compound	symmetry	case	method	remark	ω<sub>max</sub>(Γ) [cm^-1]
NbRh<sub>2</sub>Al<sub>3</sub>	P4/mmm	under biaxial strain of +2% in the (001) plane	PET-OMat-S (machine-learned potential)	without LO-TO splitting	364